formula, symmetry, functional, average sound velocity vm [km/s], maximum sound velocity over all directions [km/s], minimum acoustic velocity v_min over all propagation directions [km/s], longitudinal acoustic impedance of the polycrystalline aggregate [MRayl], amorphous limit of the lattice thermal conductivity at room temperature from the Cahill model [W/(m·K)]
Cl6CuPa, R-3, DFT (r2SCAN), 1.70, 3.53, 1.27, 11.1, 0.36
BaGa2Te4, I422, r²SCAN+rVV10, 1.93, 3.46, 1.47, 16.2, 0.33
AlCOSc, P3m1, DFT (r2SCAN), 6.60, 10.74, 5.25, 35.7, 1.56
O4SnTi, Cmm2, DFT (r2SCAN), 4.62, 8.96, 2.76, 43.0, 1.37